| Crystal | Space group | Case | Method | Remark | Result |
|---|---|---|---|---|---|
| cubic scandium oxide | - | fluorine–hydrogen complex (F_O–H_i), charge 0, C1 symmetry, local vibrational mode: the highest of 3 | DFT-r2SCAN | - | harmonic frequency ω 1398 cm^-1; vibrational wavenumber in the harmonic approximation using a cell with 80 sites and a single k point 1422 cm^-1; harmonic frequency with the defect's H replaced by D 1001 cm^-1 |
| non-crystalline Al3O3N | - | reaction Al-O + H2 → Al-H + H-O of one molecule with one Al-O bond, single representative site, d(Al–O) = 1.84 Å, attacked Al coordination: 3 O + 1 N, leaving O coordination: 3 Al, ∠Al–O–Al = 112° and 141° to the breaking bond | PBE0-D3(BJ) on r2SCAN+rVV10 geometries | the same calculation in r2SCAN+rVV10 missed its lab check on reaction energies; a learned potential made the glass; other bonds change too; the search is unsure in glasses with a metal; the molecule falls apart with no barrier | energy of the product minus that of the free molecule plus the empty glass 1.76 eV |
| TaAl3 | I4/mmm | D022 structure, under a constant hydrostatic pressure of 8 GPa, in shear on (001) along [010], other stresses relaxed, stress and strain counted from the hydrostatic state | DFT-r2SCAN | past the first instability in r2SCAN | lowest phonon frequency at 24.5% shear strain (small-supercell wavevectors, translational modes excluded, negative if imaginary) -1.62 THz |
| Si substituting for C close to the interface between SiO2 and 4H-SiC(11-20) | - | in 4H-SiC, 0.5 Å from interface 1, site coordinated by 4 Si | DFT-r2SCAN | one site in one model; includes a wider rearrangement of the stack; involves a charge that breaks a bond of the interface's own; the same calculation in HSE06 missed its lab check | position of the 0/-2 charge transition level relative to the valence-band maximum of 4H-SiC 2.43 eV |